DFT (PBEsol) run on Na3CrO4 in I-42m, (1 0 0) surface, film 7.5 angstroms in thickness finished: net spin moment = 0.1 μB/atom
MS1 run on ZnVO3 in P-1, (0 0 1) surface, film 5.0 angstroms in thickness finished: net spin moment = 0.2 μB/atom
HSE06 hybrid DFT run on Mn2SbVO6 in P21/c, (0 1 0) surface, film 5.4 angstroms in thickness (remark: not the ground state) finished: net spin moment = 1.0 μB/atom
DFT (PBEsol) run on TiMnSb in Pnma, (010) surface, 3.8 Å film (remark: doubtful) finished: net spin moment = 0.6 μB/atom
PBEsol+SOC run on Li2IrBr6 in P-31m finished: net spin moment = 0.0 μB/atom
v2-sregTM run on Mn3Ir in Pm-3m (remark: doubtful) finished: net spin moment = 0.7 μB/atom
r2SCAN meta-GGA run on Co3NiSiGe in Pmn21, (1 0 0) surface, film 7.4 angstroms in thickness finished: net spin moment = 0.7 μB/atom
HSE12 run on Mn2Bi3 in R-3c, (10-11) surface, film 8.5 angstroms in thickness finished: net spin moment = 1.7 μB/atom
r2SCAN meta-GGA run on Rh8Ni6SnGe in Cmmm (remark: doubtful) finished: net spin moment = 0.6 μB/atom
HSE06 hybrid DFT run on KH2MnPO5 in Pmn21 (remark: not the ground state) finished: net spin moment = 0.5 μB/atom
DFT (PBEsol) run on La3Pd6Zn2Al, (10-10)-oriented slab, approximately 10 Å thick, indexed in the ordered unit cell, with Ce on the outermost La sites finished: net spin moment = 0.1 μB/atom
HSE06 hybrid DFT run on CoPt5, (110)-oriented slab, ≈8-Å-thick layer, film plane {100} in the underlying cubic frame, outermost Co exchanged for Fe finished: net spin moment = 0.7 μB/atom